{"compound": "Cd2SSe", "space_group": "P-4m2", "system": "+3% biaxial strain in the (110) plane", "method": "r2SCAN meta-GGA", "energy relative to the unstrained cell [meV/atom]": 5.915, "mean in-plane stress, positive in tension [GPa]": 1.192}
{"compound": "Bi3Sr6IBr2", "space_group": "C2/m", "system": "biaxially strained by +4.5% in the (001) plane", "method": "r2SCAN meta-GGA", "energy relative to the unstrained cell [meV/atom]": 21.43, "mean in-plane stress, positive in tension [GPa]": 1.846}
{"compound": "2H-silicon carbide", "system": "biaxially strained by +2.4% in the (11-20) plane", "method": "PET-MAD-S 1.6 (machine-learned potential)", "energy relative to the unstrained cell [meV/atom]": 18.52, "mean in-plane stress, positive in tension [GPa]": 11.59}
{"compound": "ZnCu2GeS3Te", "space_group": "Cm", "system": "+1.5% [001]/[010] shear strain", "method": "N12", "energy relative to the unstrained cell [meV/atom]": 0.527, "shear stress [GPa]": 0.559}
{"compound": "CdSiPBi", "space_group": "I212121", "system": "uniaxial strain ∥ [010]: -1.2%", "method": "PET-OMat-S (machine-learned potential)", "energy relative to the unstrained cell [meV/atom]": 0.537, "uniaxial stress, positive in tension [GPa]": -0.503}
{"compound": "BSi2As", "space_group": "I-42d", "system": "biaxially strained by -1.5% in the (001) plane", "method": "GGA-PBEsol", "energy relative to the unstrained cell [meV/atom]": 5.058, "mean in-plane stress, positive in tension [GPa]": -3.393}
{"compound": "In2PAs", "space_group": "R3m", "system": "+1% biaxial strain in the (0001) plane", "method": "PET-OMat-S (machine-learned potential)", "energy relative to the unstrained cell [meV/atom]": 1.906, "mean in-plane stress, positive in tension [GPa]": 1.095}
{"compound": "IrTaGe", "space_group": "F-43m", "system": "biaxially strained by -2% in the (110) plane", "method": "GGA-PBEsol", "energy relative to the unstrained cell [meV/atom]": 16.45, "mean in-plane stress, positive in tension [GPa]": -7.730}
{"compound": "Ag2AlBS4", "space_group": "I-4", "system": "+1.5% biaxial strain in the (001) plane", "method": "optB88-vdW", "energy relative to the unstrained cell [meV/atom]": 1.874, "mean in-plane stress, positive in tension [GPa]": 0.977}
{"compound": "ZnSeF", "space_group": "C2", "system": "biaxially strained by +1.6% in the (001) plane", "method": "r²SCAN+D3(BJ)-ATM", "energy relative to the unstrained cell [meV/atom]": 1.998, "mean in-plane stress, positive in tension [GPa]": 0.966}
{"compound": "delafossite copper aluminum oxide", "space_group": "R-3m", "system": "-3% equibiaxial strain in (11-20), other strain components zero", "method": "PET-MAD-S 1.6 (machine-learned potential)", "energy relative to the unstrained cell [meV/atom]": 31.57, "mean in-plane stress, positive in tension [GPa]": -18.42}
{"compound": "Zn3Ca2SrBa6", "space_group": "Cmm2", "system": "biaxially strained by +3% in the (001) plane", "method": "r2SCAN meta-GGA", "remark": "doubtful", "energy relative to the unstrained cell [meV/atom]": 7.609}
{"compound": "CuAl", "space_group": "Pm-3m", "system": "+2.4% biaxial strain in the (001) plane, other dimensions held", "method": "r2SCAN meta-GGA", "remark": "doubtful", "energy relative to the unstrained cell [meV/atom]": 10.71}
{"compound": "Al3In2As3P2", "space_group": "R3m", "system": "biaxially strained by -1% in the (0001) plane", "method": "r2SCAN meta-GGA", "energy relative to the unstrained cell [meV/atom]": 2.439, "mean in-plane stress, positive in tension [GPa]": -1.651}
{"compound": "Ga3In2P4Sb", "space_group": "R3m", "system": "biaxially strained by +0.8% in the (0001) plane", "method": "GGA-PBEsol", "energy relative to the unstrained cell [meV/atom]": 1.358, "mean in-plane stress, positive in tension [GPa]": 1.127}
{"compound": "titanium dioxide(B)", "space_group": "C2/m", "system": "+1.5% [001] uniaxial strain, lateral dimensions fixed", "method": "r2SCAN meta-GGA", "energy relative to the unstrained cell [meV/atom]": 2.468, "uniaxial stress, positive in tension [GPa]": 4.304}